Simulation summary

| compound | space group | method | Vzz(Y) [×10²¹ V/m²] | yttrium electric field gradient (EFG) asymmetry parameter | Vzz(Cu) [×10²¹ V/m²] | copper electric field gradient (EFG) asymmetry parameter | Cu NQCC (absolute value) [MHz] | highest-frequency Cu NQR line [MHz] |
|---|---|---|---|---|---|---|---|---|
| YCo2Cu | R3m | r2SCAN | -8.83 | 0.00 | 4.11 | 0.00 | 21.9 | 10.9 |